Calculated properties

Q: What does r²SCAN+rVV10 give for MnGeS4 (C2/m)?
A: The band-gap shift per unit pressure is -164 meV/GPa, the calculated volume deformation potential of the band gap aV is 4.50 eV, the calculated hydrostatic deformation potential of the lowest direct gap (dE/d ln V) is 5.16 eV, the logarithmic volume derivative of the magnetic moment is 0.22 and the bulk modulus of elasticity is 27.3 GPa.

Task: estimate the r²SCAN+U+rVV10 result for B1 F6 In1 V1 (P1, triclinic).
Answer: band-gap shift per unit pressure 386 meV/GPa, calculated volume deformation potential of the band gap aV -2.84 eV, calculated hydrostatic deformation potential of the lowest direct gap (dE/d ln V) -3.15 eV, logarithmic volume derivative of the magnetic moment 0.01 and bulk modulus of elasticity 7.4 GPa

Q: What does r²SCAN+rVV10 give for H9 P1 Si3 (P21/c, monoclinic)?
A: The band-gap shift per unit pressure is -349 meV/GPa, the calculated volume deformation potential of the band gap aV is 2.33 eV, the calculated hydrostatic deformation potential of the lowest direct gap (dE/d ln V) is 0.23 eV and the bulk modulus of elasticity is 6.7 GPa.

Q: What does r²SCAN give for SrCaMg2F8 (I-4)?
A: The band-gap shift per unit pressure is 68.9 meV/GPa, the calculated volume deformation potential of the band gap aV is -4.78 eV, the calculated hydrostatic deformation potential of the lowest direct gap (dE/d ln V) is -5.09 eV and the bulk modulus of elasticity is 69.4 GPa.

Task: estimate the r²SCAN result for MnRh5Se8 (F-43m).
Answer: band-gap shift per unit pressure -14.6 meV/GPa, calculated volume deformation potential of the band gap aV 1.37 eV, logarithmic volume derivative of the magnetic moment 0.88 and bulk modulus of elasticity 93.6 GPa

Q: What does r²SCAN+rVV10 give for C14H18Cl4MoN2 (C2/m, monoclinic)?
A: The band-gap shift per unit pressure is -66.9 meV/GPa, the calculated volume deformation potential of the band gap aV is 0.86 eV, the calculated hydrostatic deformation potential of the lowest direct gap (dE/d ln V) is 0.67 eV, the logarithmic volume derivative of the magnetic moment is 0.01 and the bulk modulus of elasticity is 12.9 GPa.

Q: What does r²SCAN give for Ca2AuN (R3m)?
A: The band-gap shift per unit pressure is -28.1 meV/GPa, the calculated volume deformation potential of the band gap aV is 1.72 eV, the calculated hydrostatic deformation potential of the lowest direct gap (dE/d ln V) is 2.20 eV and the bulk modulus of elasticity is 60.9 GPa.

Task: estimate the r²SCAN result for Bi3 O7 Ta1 (P-1, triclinic).
Answer: band-gap shift per unit pressure -1.3 meV/GPa, calculated volume deformation potential of the band gap aV 0.10 eV and bulk modulus of elasticity 78.1 GPa

Q: What does r²SCAN give for LaAuOSe (Cmme)?
A: The band-gap shift per unit pressure is -18.2 meV/GPa, the calculated volume deformation potential of the band gap aV is 1.41 eV, the calculated hydrostatic deformation potential of the lowest direct gap (dE/d ln V) is 1.87 eV and the bulk modulus of elasticity is 77.3 GPa.

Task: estimate the r²SCAN+rVV10 result for Br1 Cl3 Pd1 Rb2 (Amm2, orthorhombic).
Answer: band-gap shift per unit pressure -65.2 meV/GPa, calculated volume deformation potential of the band gap aV 0.97 eV, calculated hydrostatic deformation potential of the lowest direct gap (dE/d ln V) 0.97 eV and bulk modulus of elasticity 14.8 GPa

Task: estimate the r²SCAN result for barite-type rubidium perchlorate.
Answer: band-gap shift per unit pressure 170 meV/GPa, calculated volume deformation potential of the band gap aV -3.14 eV, calculated hydrostatic deformation potential of the lowest direct gap (dE/d ln V) -3.05 eV and bulk modulus of elasticity 18.5 GPa
As measured, it has a bulk modulus of 17.1 GPa.

Task: estimate the r²SCAN+rVV10 result for Y2CuInTe4 (Cmcm).
Answer: band-gap shift per unit pressure -96.1 meV/GPa, calculated volume deformation potential of the band gap aV 4.03 eV and bulk modulus of elasticity 41.9 GPa

Q: What does r²SCAN+rVV10 give for Ca1 Sn3 Te4 (I4/mmm, tetragonal)?
A: The band-gap shift per unit pressure is -61.0 meV/GPa, the calculated volume deformation potential of the band gap aV is 2.78 eV, the calculated hydrostatic deformation potential of the lowest direct gap (dE/d ln V) is 2.78 eV and the bulk modulus of elasticity is 45.6 GPa.

Q: What does r²SCAN+rVV10 give for Br1 I1 Tl1 (I4/mmm, tetragonal)?
A: The band-gap shift per unit pressure is -37.8 meV/GPa, the calculated volume deformation potential of the band gap aV is 0.56 eV, the calculated hydrostatic deformation potential of the lowest direct gap (dE/d ln V) is 0.23 eV and the bulk modulus of elasticity is 14.9 GPa.

Q: What does r²SCAN give for Cr2 S8 Tl1 V3 (Cm, monoclinic)?
A: The band-gap shift per unit pressure is -11.3 meV/GPa, the calculated volume deformation potential of the band gap aV is 0.70 eV, the calculated hydrostatic deformation potential of the lowest direct gap (dE/d ln V) is 1.64 eV, the logarithmic volume derivative of the magnetic moment is 0.46 and the bulk modulus of elasticity is 61.8 GPa.

Q: What does r²SCAN+rVV10 give for F3 O1 Sb1 (P-1, triclinic)?
A: The band-gap shift per unit pressure is -15.9 meV/GPa, the calculated volume deformation potential of the band gap aV is 0.28 eV, the calculated hydrostatic deformation potential of the lowest direct gap (dE/d ln V) is -0.08 eV and the bulk modulus of elasticity is 17.3 GPa.

Q: What does r²SCAN+rVV10 give for AgV2F12 (P-1)?
A: The band-gap shift per unit pressure is -22.4 meV/GPa, the calculated volume deformation potential of the band gap aV is 0.48 eV, the calculated hydrostatic deformation potential of the lowest direct gap (dE/d ln V) is 1.71 eV, the logarithmic volume derivative of the magnetic moment is 0.03 and the bulk modulus of elasticity is 21.6 GPa.

Q: What does r²SCAN+rVV10 give for B2 Ca1 H13 N3 (P21/c, monoclinic)?
A: The band-gap shift per unit pressure is 81.4 meV/GPa, the calculated volume deformation potential of the band gap aV is -1.31 eV, the calculated hydrostatic deformation potential of the lowest direct gap (dE/d ln V) is 0.91 eV and the bulk modulus of elasticity is 16.2 GPa.

Task: estimate the r²SCAN result for NaCd2GaS4 (I-42m).
Answer: band-gap shift per unit pressure 51.6 meV/GPa, calculated volume deformation potential of the band gap aV -2.50 eV, calculated hydrostatic deformation potential of the lowest direct gap (dE/d ln V) -2.50 eV and bulk modulus of elasticity 48.5 GPa

Task: estimate the r²SCAN result for Ir1 P1 Te1 (P213, cubic).
Answer: band-gap shift per unit pressure -15.6 meV/GPa, calculated volume deformation potential of the band gap aV 2.63 eV, calculated hydrostatic deformation potential of the lowest direct gap (dE/d ln V) -0.77 eV and bulk modulus of elasticity 168 GPa

Q: What does r²SCAN+U give for As1 Bi1 Mn2 O6 (Pnma, orthorhombic)?
A: The band-gap shift per unit pressure is -42.3 meV/GPa, the calculated volume deformation potential of the band gap aV is 3.62 eV, the calculated hydrostatic deformation potential of the lowest direct gap (dE/d ln V) is 3.45 eV, the logarithmic volume derivative of the magnetic moment is 0.07 and the bulk modulus of elasticity is 85.5 GPa.

Task: estimate the r²SCAN+rVV10 result for Ge1 O3 Sn1 (R-3, rhombohedral).
Answer: band-gap shift per unit pressure -284 meV/GPa, calculated volume deformation potential of the band gap aV 7.42 eV, calculated hydrostatic deformation potential of the lowest direct gap (dE/d ln V) 3.38 eV and bulk modulus of elasticity 26.1 GPa

Task: estimate the r²SCAN+rVV10 result for C18H20O8P2Pb (C2, monoclinic).
Answer: band-gap shift per unit pressure -105 meV/GPa, calculated volume deformation potential of the band gap aV 2.02 eV, calculated hydrostatic deformation potential of the lowest direct gap (dE/d ln V) 1.59 eV and bulk modulus of elasticity 19.2 GPa

Q: What does r²SCAN give for Ag2O(SeO4) (Pnnm)?
A: The band-gap shift per unit pressure is 0.1 meV/GPa, the calculated volume deformation potential of the band gap aV is 0.00 eV, the calculated hydrostatic deformation potential of the lowest direct gap (dE/d ln V) is -0.25 eV, the logarithmic volume derivative of the magnetic moment is -1.41 and the bulk modulus of elasticity is 37.3 GPa.